Calculated properties

At the DD-r2SCAN level, interstitial Ag in β-Si3N4 (P63/m) (net spin 0 μB at charge -1 and 1 μB at charge -2) (remark: one charge is never the lowest (negative U); such values missed their lab check) shows a ΔE_rel at q = -1, initial geometry q = -2 of 1.59 eV, a Huang–Rhys factor S for relaxation in charge state -1 from the geometry of charge state -2 of 38, an effective phonon energy at charge -1, -1/-2 configuration coordinate of 39 meV, an effective phonon energy at charge -2, -1/-2 configuration coordinate of 44 meV and a luminescence band width at 0 K for capture of a hole by the defect with charge -2 of 0.43 eV.
According to DD-r2SCAN, Li incorporated on the In sublattice (LiIn) in zinc blende InP (F4̄3m) (net spin 1 μB at charge -1 and 0 μB at charge -2) (remark: from an extrapolated curve; such values missed their lab check) has a ΔE_rel at q = -1, initial geometry q = -2 of 0.13 eV and a Huang–Rhys factor S for relaxation in charge state -1 from the geometry of charge state -2 of 14.
According to HISS, a vacancy of N in wurtzite AlN (P63mc) (net spin 1 μB at charge 0 and 0 μB at charge -1) (remark: the spin is unsure; such values missed their lab check) has a ΔE_rel at q = 0, initial geometry q = -1 of 0.91 eV, a Huang–Rhys factor S for relaxation in charge state 0 from the geometry of charge state -1 of 16, an effective phonon energy at charge 0, 0/-1 configuration coordinate of 51 meV, a ΔE_rel at q = -1, initial geometry q = 0 of 0.88 eV, a Huang–Rhys factor S for relaxation in charge state -1 from the geometry of charge state 0 of 15 and an effective phonon energy at charge -1, 0/-1 configuration coordinate of 52 meV.
At the DD-r2SCAN level, C on Si's site next to a vacancy of Si in diamond cubic Si (Fd-3m) (net spin 1 μB at charge -1 and 0 μB at charge -2) (remark: the spin is unsure; a lower electronic state was found; such values missed their lab check) shows a ΔE_rel at q = -1, initial geometry q = -2 of 0.29 eV, a Huang–Rhys factor S for relaxation in charge state -1 from the geometry of charge state -2 of 17, an effective phonon energy at charge -1, -1/-2 configuration coordinate of 16 meV, a ΔE_rel at q = -2, initial geometry q = -1 of 0.29 eV, a Huang–Rhys factor S for relaxation in charge state -2 from the geometry of charge state -1 of 18 and an effective phonon energy at charge -2, -1/-2 configuration coordinate of 16 meV.
At the HSE06 level, Ga on Si's site in 4H-SiC (P63mc) (on the hexagonal site of Si, net spin 1 μB at charge 0 and 0 μB at charge -1) (remark: such values missed their lab check) shows a ΔE_rel at q = 0, initial geometry q = -1 of 0.15 eV, a Huang–Rhys factor S for relaxation in charge state 0 from the geometry of charge state -1 of 2.2, an effective phonon energy at charge 0, 0/-1 configuration coordinate of 41 meV, a ΔE_rel at q = -1, initial geometry q = 0 of 0.31 eV, a Huang–Rhys factor S for relaxation in charge state -1 from the geometry of charge state 0 of 4.4 and an effective phonon energy at charge -1, 0/-1 configuration coordinate of 58 meV.
At the DD-r2SCAN level, the vacancy–vacancy complex (VO–VIn) in InGaZnO₄ (P2/m) (with its cations ordered, on the In site with 6 O neighbours at a mean 2.19 Å and the O site with 3 In + 1 Zn neighbours at a mean 2.12 Å, net spin 2 μB at charge +1 and 1 μB at charge 0) (remark: one charge is never the lowest (negative U); from an extrapolated curve; such values missed their lab check) shows a ΔE_rel at q = +1, initial geometry q = 0 of 1.32 eV and a Huang–Rhys factor S for relaxation in charge state +1 from the geometry of charge state 0 of 45.
At the r²SCAN level, the vacancy–Sn complex (VO–SnHf) in monoclinic HfO₂ (P2₁/c) (on the O site with 3 Hf neighbours at a mean 2.08 Å, net spin 1 μB at charge -1 and 0 μB at charge -2) (remark: such values missed their lab check) shows a ΔE_rel at q = -1, initial geometry q = -2 of 0.71 eV, a Huang–Rhys factor S for relaxation in charge state -1 from the geometry of charge state -2 of 18, an effective phonon energy at charge -1, -1/-2 configuration coordinate of 29 meV, a ΔE_rel at q = -2, initial geometry q = -1 of 0.62 eV, a Huang–Rhys factor S for relaxation in charge state -2 from the geometry of charge state -1 of 16 and an effective phonon energy at charge -2, -1/-2 configuration coordinate of 27 meV.
According to HSE06, Rh on Ga's site in wurtzite GaN (P63mc) (net spin 2 μB at charge 0 and 3 μB at charge -1) (remark: such values missed their lab check) has a ΔE_rel at q = 0, initial geometry q = -1 of 0.63 eV, a Huang–Rhys factor S for relaxation in charge state 0 from the geometry of charge state -1 of 13, an effective phonon energy at charge 0, 0/-1 configuration coordinate of 43 meV, a ΔE_rel at q = -1, initial geometry q = 0 of 0.66 eV, a Huang–Rhys factor S for relaxation in charge state -1 from the geometry of charge state 0 of 14 and an effective phonon energy at charge -1, 0/-1 configuration coordinate of 41 meV.
According to HSE06, Co incorporated on the Al sublattice (CoAl) in cubic AlAs (net spin 2 μB at charge 0 and 3 μB at charge -1) (remark: from an extrapolated curve; such values missed their lab check) has a ΔE_rel at q = 0, initial geometry q = -1 of 0.09 eV and a Huang–Rhys factor S for relaxation in charge state 0 from the geometry of charge state -1 of 4.3.
At the DD-r2SCAN level, Ni on Si's site in zinc-blende SiGe (F-43m) (an ordered alloy, net spin 1 μB at charge +1 and 2 μB at charge 0) (remark: the same atoms are lower as another defect; the spin is unsure; such values missed their lab check) shows a ΔE_rel at q = +1, initial geometry q = 0 of 0.03 eV, a Huang–Rhys factor S for relaxation in charge state +1 from the geometry of charge state 0 of 2.4, an effective phonon energy at charge +1, +1/0 configuration coordinate of 12 meV, a ΔE_rel at q = 0, initial geometry q = +1 of 0.05 eV, a Huang–Rhys factor S for relaxation in charge state 0 from the geometry of charge state +1 of 3.6 and an effective phonon energy at charge 0, +1/0 configuration coordinate of 14 meV.
According to HISS, Cd incorporated on the Al sublattice (CdAl) in α-Al₂O₃ (R3̄c) (net spin 2 μB at charge +1 and 1 μB at charge 0) (remark: such values missed their lab check) has a ΔE_rel at q = +1, initial geometry q = 0 of 0.94 eV, a Huang–Rhys factor S for relaxation in charge state +1 from the geometry of charge state 0 of 20, an effective phonon energy at charge +1, +1/0 configuration coordinate of 33 meV, a ΔE_rel at q = 0, initial geometry q = +1 of 1.03 eV, a Huang–Rhys factor S for relaxation in charge state 0 from the geometry of charge state +1 of 22 and an effective phonon energy at charge 0, +1/0 configuration coordinate of 34 meV.
According to HSE06, Rh incorporated on the Zr sublattice (RhZr) in monoclinic ZrO₂ (P2₁/c) (net spin 3 μB at charge +2 and 2 μB at charge +1) (remark: the same atoms are lower as another defect; from an extrapolated curve; such values missed their lab check) has a ΔE_rel at q = +2, initial geometry q = +1 of 0.99 eV and a Huang–Rhys factor S for relaxation in charge state +2 from the geometry of charge state +1 of 25.
According to HSE06, the vacancy–S complex (VO–SO) in alpha-quartz SiO₂ (net spin 0 μB at charge 0 and 1 μB at charge -1) (remark: the same atoms are lower as another defect; from an extrapolated curve; such values missed their lab check) has a ΔE_rel at q = -1, initial geometry q = 0 of 1.67 eV and a Huang–Rhys factor S for relaxation in charge state -1 from the geometry of charge state 0 of 53.
At the HISS level, C incorporated on the O sublattice (CO) in monoclinic Ga₂O₃ (on the O site with 3 Ga neighbours at a mean 1.87 Å, net spin 1 μB at charge +1 and 0 μB at charge 0) (remark: one charge is never the lowest (negative U); such values missed their lab check) shows a ΔE_rel at q = +1, initial geometry q = 0 of 1.44 eV, a Huang–Rhys factor S for relaxation in charge state +1 from the geometry of charge state 0 of 34, an effective phonon energy at charge +1, +1/0 configuration coordinate of 38 meV, a ΔE_rel at q = 0, initial geometry q = +1 of 1.69 eV, a Huang–Rhys factor S for relaxation in charge state 0 from the geometry of charge state +1 of 35 and an effective phonon energy at charge 0, +1/0 configuration coordinate of 45 meV.
According to HSE06, K on Zn's site in wurtzite ZnO (P63mc) (net spin 1 μB at charge 0 and 0 μB at charge -1) (remark: from an extrapolated curve; such values missed their lab check) has a ΔE_rel at q = 0, initial geometry q = -1 of 0.61 eV and a Huang–Rhys factor S for relaxation in charge state 0 from the geometry of charge state -1 of 23.
At the HISS level, Ni incorporated on the Ga sublattice (NiGa) in ZB GaAs (net spin 2 μB at charge -1 and 1 μB at charge -2) (remark: such values missed their lab check) shows a ΔE_rel at q = -1, initial geometry q = -2 of 0.14 eV, a Huang–Rhys factor S for relaxation in charge state -1 from the geometry of charge state -2 of 8.6, an effective phonon energy at charge -1, -1/-2 configuration coordinate of 16 meV, a ΔE_rel at q = -2, initial geometry q = -1 of 0.13 eV, a Huang–Rhys factor S for relaxation in charge state -2 from the geometry of charge state -1 of 8.1 and an effective phonon energy at charge -2, -1/-2 configuration coordinate of 15 meV.
At the HISS level, W incorporated on the Hf sublattice (WHf) in ordered Hf₀.₅Zr₀.₅O₂ (Pc) (net spin 3 μB at charge -1 and 2 μB at charge -2) (remark: one charge is never the lowest (negative U); such values missed their lab check) shows a ΔE_rel at q = -1, initial geometry q = -2 of 1.29 eV, a Huang–Rhys factor S for relaxation in charge state -1 from the geometry of charge state -2 of 43, an effective phonon energy at charge -1, -1/-2 configuration coordinate of 25 meV and an effective phonon energy at charge -2, -1/-2 configuration coordinate of 26 meV.
According to HISS, a vacancy of In in bixbyite In2O3 (Ia-3) (on the In site with 6 O neighbours at a mean 2.19 Å, net spin 0 μB at charge -1 and 1 μB at charge -2, in a metastable form at charge -1) (remark: one charge is never the lowest (negative U); a lower electronic state was found; from an extrapolated curve; such values missed their lab check) has a ΔE_rel at q = -2, initial geometry q = -1 of 3.88 eV.